Computed values

| Compound | Space group | Case | Functional | Average volume per atom [Å³ per atom] |
|---|---|---|---|---|
| Cd2MgZnTe4 | P2221 | 2 + 2 superlattice | PBEsol | 32.3 |
| Ta₂Mo | Fmmm | - | PBE | 17.4 |